Within r2SCAN meta-GGA, the fluorine–indium complex (Fᵢ–In_{Ge}) in diamond-cubic Ge (at the measured lattice, charge 0, C1 but nearly Cs symmetry, local vibrational mode: the 2nd highest of 2) (remark: the cell may be too small) is found to have a mode KE fraction on one Ge (1.85 Å from defect F) of 0.32, a squared amplitude of the normalized mass-weighted eigenvector on a Ge atom close to the defect of 0.22, a KE(defect F)/KE(mode) of 0.18 and a fractional contribution to the kinetic energy of the mode from one indium atom located 2.16 Å from the defect fluorine of 0.06.
Within LAK on r2SCAN geometries, an In atom (neighbours O at 2.12, 2.16, 2.18 and 2.31 Å; nearest metal Ga at 3.01 Å; 2.99 Å from the defect) with the most spin in its sphere at an O vacancy holding one H (charge 0; as H on metal; the missing O was bonded to 3 In; nearest metals In at 2.3 Å, In at 2.3 Å, In at 3.0 Å, Zn at 3.2 Å and Ga at 3.2 Å) in a-InGaZnO₄ (low density, 4.75 g/cc) (remark: not checked against measurements; a learned potential made the glass; the isotropic part lacks core polarization; this form is never the stable one in HSE06) is found to have an isotropic part of the ¹¹⁵In hyperfine tensor of 5793 MHz, a ¹¹⁵In hyperfine coupling tensor principal component (smallest in magnitude) of 5701 MHz, a ¹¹⁵In A-tensor principal value (middle by absolute value) of 5720 MHz and a ¹¹⁵In hyperfine interaction along the principal axis of strongest coupling of 5958 MHz.
the reaction HI* + O* → OH* + I* on Al-terminated D023-ZrAl3(110) was studied in harmonic transition-state theory on optB88-vdW//rev-vdW-DF2 (remark: the same calculation in rev-vdW-DF2 missed its lab check on barriers; no saddle was found on the path), where its log10 k_fwd (s⁻¹ per site, unit coverages) at 200 °C equals 11.5, its log10 k_fwd (s⁻¹ per site, unit coverages) at 300 °C equals 11.9, its log10 k_fwd (s⁻¹ per site, unit coverages) at 400 °C equals 12.1 and its 300 °C reverse rate constant per site at unit coverages, log10(k/s⁻¹) equals 2.0.
Within RPBE + dilute-defect thermodynamics with r2SCAN vibrations, Mo substituting for Si and paired with an Si self-interstitial in MoSi₂ [I4/mmm] (lowest-energy configuration found) (remark: not checked against measurements; may not be converged with the cell's size) is found to have a log10 of the equilibrium defect concentration per lattice site at 400 °C in the stoichiometric crystal of -56.2, a log10 ceq (per lattice site) at 400 °C, Mo-rich by 0.2 at.% of -36.7 and a log10 ceq (per lattice site) at 400 °C, Si-rich by 0.2 at.% of -68.8.
The band of the Si-O stretch of O bonded to Ga and Si (mixed with the Ga-O stretch of O bonded to Ga and Si; one mode per cell) at the reacting site after the step O-H* + SiMe3(NMe2) → O-SiMe3* + HNMe2 on GaAs(110) passivated with one OH group on every outermost Ga and one H atom on every outermost As (lateral cell size 1.4 nm²) was studied in rev-vdW-DF2 (remark: the product may have lower forms), where its d_avg of the bonds involved in the stretching mode equals 1.659 angstrom.
Within r2SCAN on HSE06 geometries, Ga on Ge's site in rutile GeO2 [P42/mnm] (charge 0, spin 1/2, about Cs symmetry, nucleus: Ge with 6 O at 1.83 to 2.00 Å, 2.0 Å from the atom with the most spin) (remark: the sign means little, as η is near 1) is found to have a ⁷³Ge quadrupolar coupling constant of 14.5 MHz.
the surface reaction RhF₆(ads) + Al(ads) → RhF₅(ads) + AlF(ads) on Rh(111) bearing 11.9 preadsorbed Al per nm² (simulation cell of 1.01 nm² in the surface plane) was studied in optB88-vdW//rev-vdW-DF2 (remark: the same calculation in rev-vdW-DF2 missed its lab check on clean surfaces' barriers; the search may have missed a lower arrangement of the layer; the saddle is mainly another motion than the bond's breaking; further bonds break past the saddle), where its transition-state destabilization relative to the clean surface, both energies referenced to the gas (positive = less stable) equals -3.90 eV.
Sn on C's site next to interstitial H in C [Fd-3m] (net spin 0 μB at charge +1 and 1 μB at charge 0) was studied in HISS (remark: the pair isn't bound at some charges; other motions may carry the capture; one vibration describes it poorly; such barriers missed their lab check, and real ones can be far lower), where its nonradiative hole capture barrier in the Marcus approximation, charge state 0 before capture equals 0.55 eV.
Within RPBE//rev-vdW-DF2, Si₃H₈* → SiH₃SiH₂SiH₂* + H* on the Ni-terminated (100) surface of δ-Ni₂Si (b < a < c setting) with 2.9 PF₃/nm² preadsorbed (simulation cell of 1.05 nm² in the surface plane) (remark: the layer rearranges into a higher form than its reference, and a lower one may exist; an adsorbate has partly split) is found to have an activation energy of the reverse reaction from the separately adsorbed products of 0.32 eV.
An O atom (in OH; bonded to H, and to Pd of the surface; accepting an H bond from O) of reacted H2O2 (split into 2 × OH (on Pd)) on bare Pd(111) (coverage 0.95 per nm²) was studied in r2SCAN on r2SCAN+rVV10 geometries (remark: other products may be lower), where its ground-state q_Bader(O) equals -1.06 e, its Bader atomic charge q(O) in the core-hole final state, hole charge counted equals -0.82 e and its Bader electrons gained by the adsorbate upon core-hole creation (overestimates the charge transfer) equals 0.55.
The reaction GaCH3* → Ga* + CH3* (decomposition of an adsorbed fragment; the group's CH3 moves to a surface Ge atom that is bonded to its site) bridging neighbouring atoms of two dimers in one row (Si and Si) on otherwise clean Si₀.₅Ge₀.₅(001)-(2×1) coherently strained to Si (−2.0% strain) (2.36 nm² slab cell) was studied in transition-state theory on r2SCAN+rVV10 (remark: this method missed its lab check on barriers; one random arrangement of the alloy; the reference surface relaxed to a lower form), where its log10[k(400 °C)/s⁻¹] equals 4.9, its log10[k(600 °C)/s⁻¹] equals 6.7, its log10[k(800 °C)/s⁻¹] equals 7.9 and its log10[k(1000 °C)/s⁻¹] equals 8.7.
Within ωB97M-V//r2SCAN+rVV10, O3 adsorbed on bare anatase TiO2(001) (coverage 0.78 per nm², intact) (remark: the real surface's reconstruction is left out; the surface is metastable, as it has a lower form; at best metastable, as a reacted form is lower in r2SCAN+rVV10; a bond of the surface opens) is found to have an Ead (negative values indicate attraction to the surface) of -1.43 eV.
Substitutional cadmium on the rhodium site in RhAl [Pm3̄m] (element-rich limits at μi = μi(pure element) or where a vacancy formation energy reaches zero, other compounds neglected) was studied in r2SCAN meta-GGA (remark: not checked against measurements; may not be converged with the cell's size), where its heat of solution of bulk cadmium at the Rh-rich limit equals 3.74 eV and its heat of solution of bulk cadmium at the Al-rich limit equals 1.96 eV.
Within r2SCAN with HSE06 band edges + a polaron self-interaction correction, substitutional silver on the zinc site in zincblende ZnS [F4̄3m] (remark: less sure for a partly filled d or f shell; may be too deep; the host's gap may be too narrow; this method missed its lab check) is found to have a trap level Et − Ev (1-/0) of 0.98 eV and a trap depth Ec − Et (1-/0) of 2.39 eV. Measurements on ZnS (phase not stated) find a defect level above the valence band of 0.8 eV (for Ag, acceptor, approximate).
Within r2SCAN+rVV10//rev-vdW-DF2, Ti(N(CH3)2)2Cl2 adsorbed on Si-terminated C49-TiSi2(021) (axes a < c < b) (remark: the same calculation in rev-vdW-DF2 missed its lab check on binding energies; some starts fell apart, so it may be short-lived) is found to have a Gibbs adsorption energy within the harmonic approximation at 200 °C and 10 Pa of -0.18 eV, a Gibbs adsorption energy within the harmonic approximation at 300 °C and 10 Pa of 0.16 eV and a Gibbs adsorption energy within the harmonic approximation at 400 °C and 10 Pa of 0.50 eV.
Within transition-state theory with Eckart tunneling on ωB97M-V//ωB97X-D3(BJ), the gas-phase protolysis MoCp2Cl2 + HCOOH → Mo(HCOO)Cp2Cl + HCl (remark: this method missed its lab check on rates; spin-contaminated) is found to have a common logarithm of the limiting high-pressure reaction probability per collision at 100 °C of -16.7, a common logarithm of the limiting high-pressure reaction probability per collision at 200 °C of -14.4, a common logarithm of the limiting high-pressure reaction probability per collision at 300 °C of -12.9 and a common logarithm of the limiting high-pressure reaction probability per collision at 400 °C of -11.9.
Within r2SCAN+rVV10, layered hexagonal (held flat) GaN with Zn on 16.7% of the cation sites and Zr on 16.7% of the cation sites (clamped to the wurtzite phase's (0001) plane at +2% biaxial strain, one quasi-random Ga32Zn8Zr8N48 cell) (remark: not checked against measurements) is found to have an energy relative to the wz film of 277.8 meV per formula unit.
An O atom (bonded to 3 In; 3.24 Å from the defect) at an O vacancy holding one H (charge -1; as H on metal; the missing O was bonded to 2 In and 1 Ga; nearest metals Ga at 1.9 Å, In at 2.1 Å, In at 2.3 Å, In at 3.2 Å and Ga at 3.3 Å) in amorphous indium gallium oxide with an atomic In:Ga ratio of 2:1 was studied in LAK on r2SCAN geometries (remark: such values missed their lab check; a learned potential made the glass; metals trap two of the electrons, and in HSE06 such forms are almost never as stable as charge +1), where its ¹⁷O C_Q equals 6.02 MHz.
Within r2SCAN ΔSCF on r2SCAN+rVV10 geometries, a surface N atom (bonded to 4 Ta, and to Zr of the adsorbate; 0.3 Å above the adsorbate-free surface's top heavy atom) beside intact adsorbed ZrCp(NMe2)3 on clean, distorted cubic TaN(100) surface (coverage 0.65 × 10¹⁴ cm⁻²) (remark: its lab check passed, but had no case like this; the thin slab distorts; the surface is metastable, as it has a lower form; the slab is probably too thin, so it may be 0.4 eV off) is found to have a N 1s BE (vs. EF, one-point calibration to experiment) of 397.76 eV, a N 1s binding energy shift relative to the substrate peak of -0.66 eV, an initial-state contribution to the N 1s core-level shift relative to the substrate peak of -0.73 eV and a N 1s core-level shift from the substrate line (final-state part only) of 0.07 eV.
the gas-phase reaction TiCpI3 → TiCpI2 + I was studied in a collision-limit estimate on PBE0-D3(BJ) (remark: not checked against measurements), where its upper bound on log10(k∞/s⁻¹) at 200 °C equals -5.8, its upper bound on log10(k∞/s⁻¹) at 300 °C equals -1.9 and its upper bound on log10(k∞/s⁻¹) at 400 °C equals 0.9.
Within ωB97M-V/SMD//B3LYP-D4, the aqueous cleavage of the Al-N bond of Al(OH)F(H2O)-NHAl(OH)2(H2O) (a cluster model of AlN) by HF (3 further explicit waters, etchant at 1 mol/L, a path on which the metal first binds the new group) (remark: this method missed its lab check; includes the metal's uptake of water; the metal may hold too few waters; forms with a further bridge, which can be much lower, were left out) is found to have a reactant complex (RC) electronic energy relative to infinitely separated reactants of -111.3 kJ/mol, an electronic energy of TS1 (Al–F bond formation) relative to the isolated reactants of -72.9 kJ/mol, an electronic energy ΔE of the intact-bond intermediate with a new non-aqua ligand on the metal, measured from the isolated reactants of -134.0 kJ/mol, an electronic energy of the aluminum–nitrogen bond cleavage transition state (TS2) referenced to the infinitely separated reactants of -68.9 kJ/mol and a ΔE_elec of the product complex vs. separated reactants of -172.1 kJ/mol.
Ga-for-Ir substitution in amorphous Ir₄₅Ta₅₅ (averaged over the different sites) was studied in RPBE on r2SCAN geometries (remark: the same calculation in r2SCAN missed its lab check; a learned potential made the glass; only 2 sites gave a value; sites were chosen for an easy hop of the host's atom), where its ΔEa vs Ir self-diffusion, vacancy hop (barrier difference − binding) equals -0.20 eV.
Within r2SCAN meta-GGA, a Zn atom (bonded to 4 O; 1.70 Å from the defect) at an O vacancy (charge +2; the missing O was bonded to 4 Zn; nearest metals Zn at 1.7 Å, Zn at 2.4 Å, Zn at 2.7 Å, Zn at 2.9 Å and In at 3.1 Å) in amorphous indium zinc oxide with an atomic In:Zn ratio of 1:5 (remark: not checked against measurements; a learned potential made the glass; includes a lasting rearrangement of the glass; without the cell's charged background, about 0.2 eV higher per unit of positive charge; with the core hole its sign may differ) is found to have an initial-state Zn 1s binding energy relative to the average for zinc in the defect-free film of 0.39 eV and a Zn 1s binding energy shift without final-state effects, relative to the same atom in the absence of the defect of 0.57 eV.
Within r2SCAN meta-GGA, F migration by the interstitial mechanism in MoC [P-6m2] (on the way F takes a site of C and pushes that atom out) (remark: not checked against measurements) is found to have a 3D migration energy barrier Em without zero-point correction of 2.69 eV and a migration energy for three-dimensional diffusion including zero-point energy of 2.65 eV.